We ran HSE06 hybrid DFT on SnWO5 (Pmc21) and found that its theoretical band gap is 2.82 eV.